Task: estimate the ωB97X-D3(BJ) result for the TS of the ligand exchange ReF6(g) + AlCl3(g) → ReClF5(g) + AlCl2F(g) (doublet path, step 2 of 2).
Answer: Al–F separation for the bond created by the reaction 1.71 angstrom and Mayer bond order of the new Al–F bond made by the reaction 0.85

Task: estimate the HSE06 at r2SCAN's lattice result for a defect pair of a C-for-O substitution and a Ga-for-Zr substitution in monoclinic ZrO$_2$ (P2$_1$/c, no. 14) (charge +3, at a 3-fold site of O, C1 symmetry, local vibrational mode: the highest of 3, an asymmetric O-C-O stretch) (remark: its lab check passed, but had no case like this).
Answer: harmonic vibrational wavenumber 1504 cm-1